Calculated properties

| crystal | case | method | remark | binding energy Eb of the gallium 2p3/2 level with respect to the vacuum level of the surface without adsorbates (calibrated to one measured line) [eV] |
|---|---|---|---|---|
| bare β-Ga₂O₃ (010) surface | surface Ga atom (bonded to 3 O, and to F of the adsorbate; 0.1 Å below the adsorbate-free surface's top heavy atom; one of 3 alike) beside intact adsorbed MoF6, coverage 0.73 per nm² | HSE06 ΔSCF on r²SCAN+rVV10 geometries | its lab check passed, but had no case like this; the surface is metastable, as it has a lower form; partly dissociated, with a bond stretched by over 18%; its calibration, in a metal, may not carry over; at best metastable, as a reacted form is lower; a bond of the surface opens | 1123.11 |